hcp cobalt, substitutional P by RPBE (remark: this method missed its lab check) => ΔE_f at a hydrostatic volume change ΔV/V_0 = -1.5% -21 meV, ΔE_f at a hydrostatic volume change ΔV/V_0 = +1.5% 17 meV, strain-induced change in formation energy, (001) biaxial strain of -2% -53 meV, strain-induced change in formation energy, (001) biaxial strain of +2% -7 meV, strain-induced shift in formation energy, uniaxial stress along [100], ε = -1% -7 meV, strain-induced shift in formation energy, uniaxial stress along [100], ε = +1% -1 meV
aluminum nitride, Zr-for-Al substitution next to a N vacancy defect, most stable configuration of each charge state by HSE06 hybrid DFT (remark: not checked against measurements) => formation energy change ΔE_form at the VBM for defect charge +1 and a -1.5% hydrostatic change in cell volume 109 meV, formation energy change ΔE_form at the VBM for defect charge +1 and a +1.5% hydrostatic change in cell volume -112 meV, ΔE_form (-2% biaxial strain, (001) plane, q = +1, E_F at VBM) 69 meV, ΔE_form (+2% biaxial strain, (001) plane, q = +1, E_F at VBM) -124 meV, strain-induced shift in formation energy for the lowest-energy defect orientation, uniaxial stress along [100], -1% strain, q = +1, E_F = E_VBM -18 meV, strain-induced shift in formation energy for the lowest-energy defect orientation, uniaxial stress along [100], +1% strain, q = +1, E_F = E_VBM -30 meV